Computed values

[r²SCAN] NbAl2 (space group P63/mmc), (10-10) surface: γ_surf = 1.4 J m-2